Computed values

SnGa₄Sb₂Te (I4̄2m, tetragonal) was studied in r2SCAN+rVV10, where its largest eigenvalue of κ_lat (r2SCAN, phonon BTE, T = 300 K) equals 14.89 W/(m·K).
GaAg₂Rb₃S₄ (Pna2₁, orthorhombic) was studied in r2SCAN+rVV10, where its largest eigenvalue of κ_lat (r2SCAN, phonon BTE, T = 300 K) equals 0.50 W/(m·K).
Within r²SCAN, pyrochlore La2Hf2O7 (Fd-3m) (temperature: 300) is found to have a largest eigenvalue of κ_lat (r2SCAN, phonon BTE, T = 300 K) of 2.95 W/(m·K), a direction-averaged phonon thermal conductivity of the isotopically pure crystal at 300 K from the Boltzmann transport equation with r2SCAN of 2.95 W/(m·K), a Γ_4ph/Γ_total of heat-carrying phonons at 300 K (r2SCAN, BTE) of 13.6 %, a mean free path above which phonons carry half of the heat at 300 K (Boltzmann transport, r²SCAN) of 23.1 nm, an aa component of the lattice thermal conductivity tensor at 300 K (BTE with r2SCAN force constants) of 2.95 W/(m·K) and a phonon thermal conductivity along b at 300 K from r²SCAN Boltzmann transport calculations of 2.95 W/(m·K).
zinc germanium dinitride (Pmc2₁, orthorhombic) (temperature: 300, grain: 20) was studied in r²SCAN, where its largest eigenvalue of κ_lat (r2SCAN, phonon BTE, T = 300 K) equals 84.30 W/(m·K), its direction-averaged phonon thermal conductivity of the isotopically pure crystal at 300 K from the Boltzmann transport equation with r2SCAN equals 80.54 W/(m·K), its Γ_4ph/Γ_total of heat-carrying phonons at 300 K (r2SCAN, BTE) equals 3.9 %, its mean free path above which phonons carry half of the heat at 300 K (Boltzmann transport, r²SCAN) equals 414.6 nm, its aa component of the lattice thermal conductivity tensor at 300 K (BTE with r2SCAN force constants) equals 84.30 W/(m·K) and its phonon thermal conductivity along b at 300 K from r²SCAN Boltzmann transport calculations equals 59.79 W/(m·K).